Calculated properties

According to PBEsol, tetragonal LaRbF4 in P4/mmm, #123 has a net moment of 0.0 μB/atom. At the r2SCAN level, orthorhombic Cr2CuSe3Cl in Ima2, #46 shows a net moment of 0.9 μB/atom. In the lab, Cr2CuSe3Cl (spinel, Fd-3m) shows a saturation moment per atom of 0.629 μB. At the HSE06 level, monoclinic RuFeO4 in P21/c, #14 shows a net moment of 0.0 μB/atom. At the r²SCAN+rVV10 level, monoclinic PbCa4O5 in C2/m, #12 shows a net moment of 0.0 μB/atom. At the r2SCAN level, RuTa2N2 in I4/mmm shows a net moment of 0.2 μB/atom. According to r²SCAN+U+rVV10, orthorhombic VCr2O6 in Pna21, #33 has a net moment of 0.6 μB/atom. At the HSE06 level, Be2BrCl3 in Pc shows a net moment of 0.0 μB/atom. According to r2SCAN, hexagonal Na3Bi2P3O12 in P63/m, #176 has a net moment of 0.0 μB/atom.